Computed values

## Ag1 Ir2 Zn3 (Cmmm, No. 65)
PET-OMAD-S (machine-learned potential) results
lowest q = 0 optical phonon frequency ν_opt (minus sign if imaginary): 54.15 cm-1